DFT results

GGA-PBEsol predicts that LiHS (lithium bisulfide) [Pmc2$_{1}$] (under uniaxial strain of -3% in the [010] direction, other dimensions fixed) has a strain energy of 2.610 meV/atom and a uniaxial stress σ (positive in tension) of -1.657 GPa.